{"formula": "Cu2In2Sb (1 0 0)", "sg": "C2/m, #12", "case": "17.2 Å film", "xc": "DFT-LDA", "remark": "doubtful: it includes the strain energy of another functional's geometry", "surface formation energy [J/m2]": 0.62}
{"formula": "PtOF2", "case": "Se at the F position (Se_{F}) (2-fold site) in a sheet, 1 in 16", "xc": "GGA-PBEsol", "substitutional energy [eV]": 1.74}
{"formula": "TiWAl6", "sg": "C2/m, #12", "case": "neutral Al vacancy (V_{Al}) (next to 8 Al, 3 Ti and 1 W), 24-atom cell", "xc": "rev-vdW-DF2", "DOS near E_F (about ±0.4 eV) [states/eV per atom]": 0.405}
{"formula": "Nb3Pd", "case": "(010) thin film, about 9 Å thick ({110} on the underlying cubic axes)", "xc": "r2SCAN meta-GGA", "DOS near E_F (about ±0.2 eV) [states/eV per atom]": 0.992}
{"formula": "Lu5Sc3C6", "sg": "P1, #1", "xc": "r²SCAN+SOC", "remark": "doubtful: it includes the strain energy of another functional's geometry", "energy relative to the composition-weighted average of Sc4C3 and Lu4C3 in their I-43d forms [meV atom⁻¹]": 9.696}
{"formula": "Ti3Si5C8", "sg": "Cm, #8", "case": "Al at the Si position (Al_{Si}) (site 5 of 5), 1 in 10", "xc": "r2SCAN meta-GGA", "theoretical largest energy gap near the Fermi level [eV]": 1.517, "theoretical HOMO-LUMO gap [eV]": 0.000}
{"formula": "orthorhombic CsO4I (0 0 1)", "sg": "Pnma, #62", "case": "14.4 Å film", "xc": "HSE03+SOC", "electron affinity (EA) [eV]": 3.83}
{"formula": "Hf4Bi3Sb5", "sg": "Fmm2, #42", "xc": "r²SCAN+SOC", "E_f [eV atom⁻¹]": -0.26}
{"formula": "FePt3Ni3 (11-20)", "sg": "R3m, #160", "case": "6.6 Å film", "xc": "r2SCAN meta-GGA", "surface formation energy [J/m2]": 2.13}
{"formula": "TiW3N4", "sg": "Imm2, #44", "xc": "r2SCAN meta-GGA", "DOS near E_F (about ±0.4 eV) [states/eV per atom]": 0.384}
{"formula": "Co3Si3Ge", "sg": "Cm, #8", "xc": "SevenNet-0 (machine-learned potential)", "E_f [eV atom⁻¹]": -0.43}
{"formula": "Zr3Ta2WC6", "sg": "P1, #1", "xc": "r2SCAN meta-GGA", "DOS near E_F (about ±0.4 eV) [states/eV per atom]": 0.290}
{"formula": "Sr3Pd3Si", "sg": "P-1", "case": "neutral Si interstitial, 28-atom cell", "xc": "r2SCAN meta-GGA", "maximum atomic displacement in the host lattice [angstrom]": 0.792}
{"formula": "FeCo2Pt5Ni2", "sg": "P2/m, #10", "xc": "PET-OMat-S (machine-learned potential)", "incompressibility [GPa]": 179}
{"formula": "Pt2NiSi4 (11-20)", "sg": "R-3m, #166", "case": "9.4 Å film", "xc": "HSE06 hybrid DFT", "remark": "doubtful: it includes the strain energy of another functional's geometry", "surface formation energy [J/m2]": 1.37}
{"formula": "Ti3VC3 (0 0 1)", "sg": "Cmcm, #63", "case": "6.5 Å film", "xc": "PET-MAD-S 1.6 (machine-learned potential)", "surface formation energy [J/m2]": 1.95}
{"formula": "RbKBi2O4", "sg": "C2, #5", "xc": "SevenNet-0 (machine-learned potential)", "E_f [eV atom⁻¹]": -1.41}
{"formula": "Ir2Si", "sg": "Pnma", "case": "(010) surface, 6.0 Å film", "xc": "HSE06 hybrid DFT", "theoretical E_g [eV]": 0.00}
{"formula": "V5Mo4 (1 1 0)", "sg": "I4/mmm, #139", "case": "19.3 Å film", "xc": "r2SCAN meta-GGA", "⟨d_NN⟩ [angstrom]": 2.603, "slab thickness between the outermost nuclei [angstrom]": 17.29, "shortest interatomic distance d_min [angstrom]": 2.559}
{"formula": "Mg4HgPbSe4Te2", "sg": "Cm, #8", "xc": "DFT-LDA", "remark": "doubtful: it includes the strain energy of another functional's geometry", "E_f [eV atom⁻¹]": -0.79}
{"formula": "LiSiGeAs3", "sg": "Cc, #9", "xc": "PET-MAD-S 1.6 (machine-learned potential)", "S-wave velocity of the polycrystalline material [km/s]": 2.549, "Debye temperature from elastic constants [K]": 299.9}
{"formula": "Hf2Ti3CN4 (1 1 0)", "sg": "I4mm, #107", "case": "4.4 Å film", "xc": "r²SCAN+SOC", "remark": "doubtful", "DOS near E_F (about ±0.2 eV) [states/eV per atom]": 0.419}
{"formula": "Mg2Pb5S4Se3", "sg": "R3m, #160", "case": "neutral S antisite on the Se site (S_{Se}) (site 2 of 3), 42-atom cell", "xc": "HSE06 hybrid DFT", "theoretical largest energy gap near the Fermi level [eV]": 0.829, "theoretical HOMO-LUMO gap [eV]": 0.829}
{"formula": "Ti2Ru3Sb2", "sg": "R3m", "case": "(11-20) surface, 4.4 Å film", "xc": "N12", "electron affinity (EA) [eV]": 3.72}